Calculated properties

PET-OMat-S (machine-learned potential) run on SnZnNa2Se4 in I-42m finished: formation energy per atom = -0.73 eV/atom
r2SCAN meta-GGA run on Cs2SiP2 in Ibam finished: formation energy per atom = -0.63 eV/atom
WC run on MgIrCu2 in P4/mmm finished: formation energy per atom = -0.11 eV/atom
TM run on Al2CuIr in P63mc finished: formation energy per atom = -0.46 eV/atom
MACE-MPA-0 (machine-learned potential) run on Al3PdTaTi in Amm2 finished: formation energy per atom = -0.43 eV/atom
PET-MAD-S 1.6 (machine-learned potential) run on SnSi4Ge2C3 in Cm finished: formation energy per atom = 0.29 eV/atom
r2SCAN+rVV10 run on Nb2Mg2S7 in C2/m (remark: doubtful: it includes the strain energy of another functional's geometry) finished: formation energy per atom = -1.10 eV/atom
DFT (PBEsol) run on MgSc2CSn in P4/mmm finished: formation energy per atom = -0.63 eV/atom